DFT results

The (11-20) surface of γ-MoC [P-6m2] (slab: large) was studied in RPBE, where its adsorption energy of H by RPBE equals -0.69 eV.
Within RPBE, the (0001) surface of Bi3Ga3Zr10 [P-62m] is found to have an adsorption energy of H by RPBE of -1.351 eV.
The (100) surface of AlCo4Fe3 [P4/mmm] was studied in RPBE, where its adsorption energy of H by RPBE equals -0.55 eV, its adsorption energy of N by RPBE equals -0.50 eV and its adsorption energy of H less that of N by RPBE equals -0.053 eV.
The (11-22) surface of NiAs-type SnCu [P63/mmc] (slab: large) was studied in RPBE, where its adsorption energy of H by RPBE equals 0.26 eV, its adsorption energy of O by RPBE equals 0.92 eV and its adsorption energy of H less that of O by RPBE equals -0.65 eV.
The (110) surface of Co4Fe5 [I4/mmm] was studied in RPBE, where its adsorption energy of H by RPBE equals -0.46 eV, its adsorption energy of CH3 by RPBE equals 0.65 eV and its adsorption energy of H less that of CH3 by RPBE equals -1.11 eV.
Within RPBE, the (010) surface of Ga4Mg2Y [Immm] is found to have an adsorption energy of H by RPBE of 0.23 eV.
Within RPBE, the (010) surface of AlGaTe3 [Cc] (remark: relaxed again to a volume 12% larger than its try's) is found to have an adsorption energy of H by RPBE of 0.49 eV.
The (114) surface of Ga5Mn2Sc [I4/mmm] was studied in RPBE, where its adsorption energy of H by RPBE equals -0.26 eV, its adsorption energy of OH by RPBE equals -0.95 eV and its adsorption energy of H less that of OH by RPBE equals 0.69 eV.
Within RPBE, the (121) surface of FePd4 [I4/m] is found to have an adsorption energy of H by RPBE of -0.37 eV, an adsorption energy of OH by RPBE of 0.26 eV and an adsorption energy of H less that of OH by RPBE of -0.63 eV.
The (111) surface of FeCo7 [Fm-3m] was studied in RPBE, where its adsorption energy of H by RPBE equals -0.49 eV, its adsorption energy of O by RPBE equals -0.13 eV and its adsorption energy of H less that of O by RPBE equals -0.36 eV.
Within RPBE, the (112) surface of In5PdCa [P4/mmm] (remark: relaxed again to a volume 8% larger than its try's) is found to have an adsorption energy of H by RPBE of 0.23 eV.
The (114) surface of Ga2Mn5Si [I4/mmm] was studied in RPBE, where its adsorption energy of H by RPBE equals -0.67 eV, its adsorption energy of N by RPBE equals -0.65 eV and its adsorption energy of H less that of N by RPBE equals -0.017 eV.
Within RPBE, the (112) surface of In5PtCa [P4/mmm] is found to have an adsorption energy of H by RPBE of -0.01 eV.
Within RPBE, the (001) surface of Al3Mn4Ti2 [I4/mmm] (slab: large) is found to have an adsorption energy of H by RPBE of -0.116 eV.
Within RPBE, the (100) surface of Zr3HfBN3 [Pm-3m] is found to have an adsorption energy of H by RPBE of -0.27 eV, an adsorption energy of OH by RPBE of -1.28 eV and an adsorption energy of H less that of OH by RPBE of 1.01 eV.
Ta5ZrC5 [Cm] was studied in RPBE, where its adsorption energy of H by RPBE equals -0.32 eV.